NH₂NH* on CH₂CHCH₂-precovered Ru(0001), 2.9 CH₂CHCH₂ nm⁻², supercell area of 1.02 nm² | rev-vdW-DF2 | q_ads (Bader): -0.32 e | change in work function due to adsorption: -0.40 eV | wavenumber of the stiffest harmonic adsorbate mode: 3335 cm^-1
AlN (aluminium nitride), As_N defect, total magnetic moment 1 μB for q = +1 and 0 μB for q = 0 | r2SCAN meta-GGA (remark: such values missed their lab check) | emission bandwidth at 0 K for electron capture by a center of charge +1: 0.53 eV
non-polar orthorhombic HfO₂ (space group Pbcn) co-doped with 3.12 cat.% Si and 3.12 cat.% Ce, unstressed, disorder represented by a single Hf₃₀SiCeO₆₄ quasirandom cell | r²SCAN+rVV10 | Si effective coordination number: 5.8 | mean bond length around Si: 1.840 Å | Hf effective coordination number: 5.8 | mean bond length around Hf: 2.080 Å | Ce effective coordination number: 5.8 | mean bond length around Ce: 2.217 Å
cubic yttrium(III) oxide [Ia-3, no. 206], Si_Y–Ge_Y, charge -2, on the Y site with 6 O at 2.25 to 2.33 Å, atom: Ge with 2 O at 1.95 to 1.97 Å and 1 Si at 2.58 Å, part of the defect | HSE06 ΔSCF on r²SCAN geometries (remark: such values missed their lab check) | ΔE_B(Ge 2p) relative to Ge_Y (q = +1): -2.91 eV
reaction Ir(Me-amd)(CO)₂* → Ir(CH₃NC(CH₃)NCH₂)(CO)₂* + H* on Ir(111) precovered with 5.6 NH per nm², 1.61 nm² cell, Me-amd: N,N'-dimethylacetamidinate | harmonic transition-state theory on RPBE//rev-vdW-DF2 (remark: the layer has a lower arrangement that the search missed; the layer rearranges into a higher form than its reference, and a lower one may exist; the search may have missed a lower arrangement of the layer; may be too fast, as any rise to the separated fragments isn't counted; the reactant is unbound in this method, so this means little) | log10 of the rate constant of the forward reaction in s⁻¹ at 200 °C: 2.9 | log10 of the rate constant of the forward reaction in s⁻¹ at 300 °C: 4.6 | log10 of the rate constant of the forward reaction in s⁻¹ at 400 °C: 5.8
bare NiSi (010) substrate (Pnma axes, b < a, c), surface Ni atom (bonded to 4 Si, and to C of the adsorbate; 0.2 Å above the adsorbate-free surface's top heavy atom) beside intact adsorbed Cr(CO)6, coverage 0.89 × 10¹⁴ cm⁻² | PBEsol ΔSCF on r²SCAN+rVV10 geometries (remark: its lab check passed, but had no case like this; the thin slab distorts; the surface is metastable, as it has a lower form; at best metastable, as a reacted form is lower) | Ni 2p3/2 binding energy shift relative to the substrate peak: -0.70 eV
free-standing wurtzite (P6_3mc) GaN(0001) slab with 7 cation layers, 2×2 cell, 3 OH⁻ on the positive face and 3 H⁺ on the negative face, 1 Y substituting Ga per 35 Å² cell, dopants in the middle layers | r²SCAN+rVV10 (remark: not checked against measurements) | solution energy (taking up rock-salt YN and giving off wurtzite GaN): 2.070 eV per Y
a-InGaZnO (In:Ga:Zn = 1:1:2), O atom (bonded to 1 In, 1 Ga and 1 Zn; to 1 In, 1 Ga and 2 Zn without the defect; 3.27 Å from the defect) at an O vacancy holding one H (charge +1; as H on metal; the missing O was bonded to 1 In, 1 Ga and 2 Zn; nearest metals Ga at 1.8 Å, Zn at 2.2 Å, In at 2.5 Å, Zn at 2.9 Å and Ga at 3.2 Å) | r2SCAN meta-GGA (remark: not checked against measurements; a learned potential made the glass; without the cell's charged background, about 0.2 eV higher per unit of positive charge; with the core hole its sign may differ) | initial-state O 1s core-level binding energy shift relative to the O average in the defect-free film: -0.20 eV | initial-state ΔBE(O 1s) vs. the same atom without the defect: -0.38 eV
zero-bias junction of FE Hf₀.₅Zr₀.₅O₂(001) (Pca2_1) with Ti-terminated TiN(111) on both sides, 8 cation planes thick, ordered alloy, rock-salt TiN strained to fit the film, abrupt single-domain model, polarization counted from cubic fluorite, with 1/2 O added for each outermost cation at its top interface, at the top electrode | RPBE on r²SCAN+rVV10 geometries (remark: the same calculation in r2SCAN+rVV10 missed its lab check; electrons in the film probably pin an interface's barrier; includes any change in the interface's bonding) | change in electron Schottky barrier height on polarization reversal (P away from minus toward the electrode): 0.26 eV
Cu (copper) [Fm-3m, no. 225], periodically ordered alloy containing 1 Bi_Cu per 16 Cu lattice sites, Cu₁₅Bi, neutral, Im-3m symmetry | RPBE | mean lattice parameter ⟨a⟩ (host-cell basis): 3.778 Å
amorphous GeO2, reaction Ge-O + NH3 → Ge-NH2 + H-O of one molecule with one Ge-O bond, at one 1.76 Å bond picked for a low product, with the attacked Ge bonded to 4 O, and the leaving O to 2 Ge at an angle of 142° to the bond | r²SCAN+rVV10 (remark: not checked against measurements; a learned potential made the glass) | ΔE(free molecule + empty glass → pre-reaction complex): -0.69 eV
anosovite-type tritantalum pentanitride, Pdᵢ defect | r²SCAN with HSE06 band edges (remark: a lower state may be missing; such peaks were too low in GaN) | peak emission energy E_em for hole capture at charge 0 (if radiative): 0.81 eV